{"compound": "CFeLa", "space_group": "Fmmm, no. 69", "method": "r2SCAN+rVV10", "nearest-neighbour bond length d(Fe–C) [Å]": 1.99, "nearest-neighbour bond length d(La–C) [Å]": 2.78}
{"compound": "t-lanthanum niobate", "system": "(101) slab, LaO-terminated, with O beneath, from the bulk band edges", "method": "r2SCAN", "ionization energy [eV]": 5.60}
{"compound": "α-alumina", "system": "complex formed by interstitial O and interstitial O (O_{i}–O_{i})", "method": "r2SCAN", "pairing energy for O_{i}^+ + O_{i}^+ ⇌ (O_{i}-O_{i})^2+ (energy cost of separating the pair) [eV]": 0.17, "pairing energy for O_{i}^0 + O_{i}^+ ⇌ (O_{i}-O_{i})^+ (energy cost of separating the pair) [eV]": 0.45, "pairing energy for O_{i}^0 + O_{i}^0 ⇌ (O_{i}-O_{i})^0 (energy cost of separating the pair) [eV]": 0.32, "pairing energy for O_{i}^2- + O_{i}^0 ⇌ (O_{i}-O_{i})^2- (energy cost of separating the pair) [eV]": 0.75}
{"compound": "InNb0.9Ta0.1O4", "space_group": "P2/c, no. 13", "system": "chemically disordered alloy", "method": "HSE06", "calculated E_g (with SOC) [eV]": 4.84, "calculated minimum direct band gap [eV]": 4.98, "calculated band gap bowing parameter [eV]": 0.27}